First-principles data

Formula  Space group  Method  Result
CsMgPdF5  Imma  r2SCAN  mean atoms-in-molecules (AIM) charge on Cs 0.94 e; mean atoms-in-molecules (AIM) charge on Mg 1.80 e; mean atoms-in-molecules (AIM) charge on Pd 1.11 e; mean atoms-in-molecules (AIM) charge on F -0.77 e
La5Mg4Al  P4/mmm  r2SCAN  mean atoms-in-molecules (AIM) charge on La 0.75 e; mean atoms-in-molecules (AIM) charge on Mg -0.58 e; mean atoms-in-molecules (AIM) charge on Al -1.43 e
ScZrS2  R3m  r2SCAN  mean atoms-in-molecules (AIM) charge on Sc 1.59 e; mean atoms-in-molecules (AIM) charge on Zr 1.47 e; mean atoms-in-molecules (AIM) charge on S -1.53 e
CaRuGa2  Pnma  r2SCAN  mean atoms-in-molecules (AIM) charge on Ca 1.35 e; mean atoms-in-molecules (AIM) charge on Ru -1.10 e; mean atoms-in-molecules (AIM) charge on Ga -0.13 e
La3Ir2Zn  Pnma  r2SCAN  mean atoms-in-molecules (AIM) charge on La 1.30 e; mean atoms-in-molecules (AIM) charge on Ir -1.85 e; mean atoms-in-molecules (AIM) charge on Zn -0.21 e
Ni6Pt5Ge  Immm  r2SCAN  mean atoms-in-molecules (AIM) charge on Ni 0.34 e; mean atoms-in-molecules (AIM) charge on Pt -0.50 e; mean atoms-in-molecules (AIM) charge on Ge 0.46 e
Cu2MnTiS4  I-42m  r2SCAN  mean atoms-in-molecules (AIM) charge on Cu 0.58 e; mean atoms-in-molecules (AIM) charge on Mn 1.23 e; mean atoms-in-molecules (AIM) charge on Ti 1.77 e; mean atoms-in-molecules (AIM) charge on S -1.04 e
La4NiGe  C2/c  r2SCAN  mean atoms-in-molecules (AIM) charge on La 0.83 e; mean atoms-in-molecules (AIM) charge on Ni -1.44 e; mean atoms-in-molecules (AIM) charge on Ge -1.88 e
D019 Fe3Ga  P63/mmc  r2SCAN  mean atoms-in-molecules (AIM) charge on Fe 0.03 e; mean atoms-in-molecules (AIM) charge on Ga -0.10 e
Sc2Ni3Al5  Cmc21  r2SCAN  mean atoms-in-molecules (AIM) charge on Sc 1.51 e; mean atoms-in-molecules (AIM) charge on Ni -2.99 e; mean atoms-in-molecules (AIM) charge on Al 1.19 e
Y2IrSi2  C2/m  r2SCAN  mean atoms-in-molecules (AIM) charge on Y 1.58 e; mean atoms-in-molecules (AIM) charge on Ir -1.83 e; mean atoms-in-molecules (AIM) charge on Si -0.66 e
C7H4CuNS2  I-4  r2SCAN+rVV10  mean atoms-in-molecules (AIM) charge on N -1.31 e; mean atoms-in-molecules (AIM) charge on H 0.07 e; mean atoms-in-molecules (AIM) charge on Cu 0.52 e; mean atoms-in-molecules (AIM) charge on C 0.06 e; mean atoms-in-molecules (AIM) charge on S 0.04 e
C14H8Mn2N12W  P-1  r2SCAN+rVV10  mean atoms-in-molecules (AIM) charge on Mn 1.55 e; mean atoms-in-molecules (AIM) charge on W 2.08 e; mean atoms-in-molecules (AIM) charge on C 0.73 e; mean atoms-in-molecules (AIM) charge on N -1.44 e; mean atoms-in-molecules (AIM) charge on H 0.23 e
(H3O)UO2(HSeO3)(SeO4)  P21/c  r2SCAN+rVV10  mean atoms-in-molecules (AIM) charge on U 3.12 e; mean atoms-in-molecules (AIM) charge on H 0.66 e; mean atoms-in-molecules (AIM) charge on Se 2.55 e; mean atoms-in-molecules (AIM) charge on O -1.09 e
Na2Si2O5  P21/c  r2SCAN  mean atoms-in-molecules (AIM) charge on Na 0.88 e; mean atoms-in-molecules (AIM) charge on Si 3.33 e; mean atoms-in-molecules (AIM) charge on O -1.68 e
VNi2P3  Pmc21  r2SCAN  mean atoms-in-molecules (AIM) charge on V 1.21 e; mean atoms-in-molecules (AIM) charge on Ni 0.18 e; mean atoms-in-molecules (AIM) charge on P -0.52 e
SrPt2ZnGa  I-4m2  r2SCAN  mean atoms-in-molecules (AIM) charge on Sr 1.44 e; mean atoms-in-molecules (AIM) charge on Pt -1.21 e; mean atoms-in-molecules (AIM) charge on Zn 0.44 e; mean atoms-in-molecules (AIM) charge on Ga 0.54 e
YCoSn2  P-1  r2SCAN  mean atoms-in-molecules (AIM) charge on Y 1.66 e; mean atoms-in-molecules (AIM) charge on Co -0.68 e; mean atoms-in-molecules (AIM) charge on Sn -0.49 e
Eu2Re2O7  Ima2  r2SCAN  mean atoms-in-molecules (AIM) charge on Eu 1.86 e; mean atoms-in-molecules (AIM) charge on Re 2.45 e; mean atoms-in-molecules (AIM) charge on O -1.23 e
BiRhTe  P213  r2SCAN  mean atoms-in-molecules (AIM) charge on Bi 0.48 e; mean atoms-in-molecules (AIM) charge on Rh -0.36 e; mean atoms-in-molecules (AIM) charge on Te -0.12 e
Tl3Pu2VS6  C2/m  r2SCAN  mean atoms-in-molecules (AIM) charge on Tl 0.60 e; mean atoms-in-molecules (AIM) charge on Pu 1.82 e; mean atoms-in-molecules (AIM) charge on V 1.49 e; mean atoms-in-molecules (AIM) charge on S -1.15 e
Sc2PtGa3  Fmmm  r2SCAN  mean atoms-in-molecules (AIM) charge on Sc 1.57 e; mean atoms-in-molecules (AIM) charge on Pt -1.77 e; mean atoms-in-molecules (AIM) charge on Ga -0.45 e
NiCuZn  C2/c  r2SCAN  mean atoms-in-molecules (AIM) charge on Ni -0.19 e; mean atoms-in-molecules (AIM) charge on Cu -0.05 e; mean atoms-in-molecules (AIM) charge on Zn 0.24 e
HfZr2Ni2Rh2As4  Pm  r2SCAN  mean atoms-in-molecules (AIM) charge on Hf 1.75 e; mean atoms-in-molecules (AIM) charge on Zr 1.63 e; mean atoms-in-molecules (AIM) charge on Ni -0.22 e; mean atoms-in-molecules (AIM) charge on Rh -0.65 e; mean atoms-in-molecules (AIM) charge on As -0.81 e